Calculated properties

We ran rev-vdW-DF2//r2SCAN+rVV10 on bis(ethylcyclopentadienyl)ruthenium adsorbed on a full inhibitor layer of octylphosphonic acid (bound by OctPO3H2 → PC8H18O3* + ½ H2; 5.4 per nm²) on bare Cu(111) (1.48 nm² cell) (remark: not checked against measurements) and found that its energy change on adsorption of the intact molecule (negative if bound) is -0.42 eV.